crystal & space group & method & result \\
\hline
AgGeTeS & Cm & r2SCAN+rVV10 & Ag 4d electron count per atom (filled states) 9.8; normalized first moment of the occupied Ag 4d projected density of states about E$_{F}$ -3.55 eV; Ge 4s electron count per atom (filled states) 1.6; normalized first moment of the occupied Ge 4s projected density of states about E$_{F}$ -8.61 eV; Ge 4p electron count per atom (filled states) 2.3; Te 5s electron count per atom (filled states) 1.8 \\
Ga2 Pd9 Sc1 & P4/mmm, tetragonal & r2SCAN meta-GGA & Sc 3d electron count per atom (filled states) 1.7; normalized first moment of the occupied Sc 3d projected density of states about E$_{F}$ -2.47 eV; Pd 4d electron count per atom (filled states) 9.3; normalized first moment of the occupied Pd 4d projected density of states about E$_{F}$ -2.70 eV; Ga 4s electron count per atom (filled states) 1.2; normalized first moment of the occupied Ga 4s projected density of states about E$_{F}$ -6.20 eV \\
B16 Ni5 & Pmma, orthorhombic & r2SCAN meta-GGA & Ni 3d electron count per atom (filled states) 8.7; normalized first moment of the occupied Ni 3d projected density of states about E$_{F}$ -3.15 eV; B 2p electron count per atom (filled states) 2.5; normalized first moment of the occupied B 2p projected density of states about E$_{F}$ -6.19 eV \\
Co3 Cu1 Ge4 La2 & P-4m2, tetragonal & r2SCAN meta-GGA & La 5d electron count per atom (filled states) 2.3; normalized first moment of the occupied La 5d projected density of states about E$_{F}$ -2.75 eV; La 4f electron count per atom (filled states) 0.2; normalized first moment of the occupied La 4f projected density of states about E$_{F}$ -1.66 eV; Co 3d electron count per atom (filled states) 7.9; normalized first moment of the occupied Co 3d projected density of states about E$_{F}$ -1.61 eV \\
zeolite Li-A(BW) (LiAlSiO$_{4}$·H$_{2}$O) & - & r2SCAN meta-GGA & O 2p electron count per atom (filled states) 5.2; occupied O 2p band center relative to the valence band maximum -2.49 eV \\
NaLiNi(PO4)F & P21/c & r2SCAN+U & F 2p electron count per atom (filled states) 5.8; occupied F 2p band center relative to the valence band maximum -3.67 eV \\
RbAgHgCl5 & C2/c & r2SCAN+rVV10 & Cl 3p electron count per atom (filled states) 5.6; normalized first moment of the occupied Cl 3p projected density of states about E$_{F}$ -2.35 eV \\
Ti2CoAs & P21/m & r2SCAN meta-GGA & As 4p electron count per atom (filled states) 4.0; normalized first moment of the occupied As 4p projected density of states about E$_{F}$ -4.34 eV \\